Simulation summary

Formula, Space group, System, Method, Result
ordered SnS₀.₆Te₀.₄, Immm, -, LDA, lowest optical phonon at the zone centre (negative if imaginary) -80.86 cm⁻¹
PbBi₂HfO₆, R3, with the lattice vectors of CaBi₂HfO₆, r²SCAN, shear modulus (Hill average) 12.85 GPa; Young's modulus (Hill average) 37.01 GPa; elastic constant C11 197.5 GPa; elastic constant C12 187.7 GPa; elastic constant C13 81.12 GPa
ordered MgSe₀.₅Te₀.₅, Cm, Cm ordering, MACE-MPA-0 (machine-learned potential), formation energy -1.1 eV/atom
CuNi5Zn2, I4/mmm, -, HSEsol, theoretical band gap 0.0 eV
ordered PbHgS₀.₅Te₁.₅, P3m1, -, r²SCAN, volume 38 Å³/atom
Ta₃Zr₂CN₄, P3m1, -, rVV10, density of states within about 0.2 eV of the Fermi level 0.565 states/eV per atom
Y₆FeO₁₂, R3̄, -, HSE06, magnetic moment 0.2 μB/atom
Sn₃SeTe₂, P3̄m1, -, GGA-PBEsol, formation energy -0.3 eV/atom